Calculated properties

Calculations on Sr2TaO4 (space group I4/mmm) (pressure: 2 GPa) with HSE12 yield a calculated band gap of 0.00 eV.

With r2SCAN+SOC, we obtain for Ag3UO4 (space group I4/mmm) (remark: doubtful) a calculated band gap of 0.00 eV.